First-principles data

orthorhombic Pt2Sb (Cmc2_1) by r2SCAN → interband ε2 (0.5 eV) 66, interband ε2 (0.75 eV) 54, interband ε2 (1 eV) 42, interband ε2 (1.25 eV) 41, interband ε2 (1.5 eV) 41, interband ε2 (2 eV) 34
tetragonal Y2CoAl4Si2 (I4/mmm) by r2SCAN → interband ε2 (3 eV) 19, interband ε2 (5 eV) 13
tetragonal MnRhIr2 (I4/mmm) by r2SCAN → interband ε2 (3 eV) 22, interband ε2 (5 eV) 5.9
rhombohedral Y8AsTe4S3 (R-3m) by r2SCAN+rVV10 → interband ε2 (0.5 eV) 66, interband ε2 (0.75 eV) 41, interband ε2 (1 eV) 13, interband ε2 (1.25 eV) 7.0, interband ε2 (1.5 eV) 7.0, interband ε2 (2 eV) 12
Li2ZnGe (P63/mmc) by r2SCAN → interband ε2 (0.5 eV) 3.2, interband ε2 (0.75 eV) 1.1, interband ε2 (1 eV) 0.43, interband ε2 (1.25 eV) 1.4, interband ε2 (1.5 eV) 3.3, interband ε2 (2 eV) 6.2
SrCaCuAl (R3m) by r2SCAN+rVV10 → interband ε2 (0.5 eV) 61, interband ε2 (0.75 eV) 39, interband ε2 (1 eV) 24, interband ε2 (1.25 eV) 17, interband ε2 (1.5 eV) 12, interband ε2 (2 eV) 6.2
hexagonal Nb3AlC2 (P6_3/mmc) by r2SCAN → interband ε2 (3 eV) 18, interband ε2 (5 eV) 10
tetragonal VNi4Cu3 (I4/mmm) by r2SCAN → interband ε2 (0.5 eV) 56, interband ε2 (0.75 eV) 71, interband ε2 (1 eV) 61, interband ε2 (1.25 eV) 65, interband ε2 (1.5 eV) 61, interband ε2 (2 eV) 30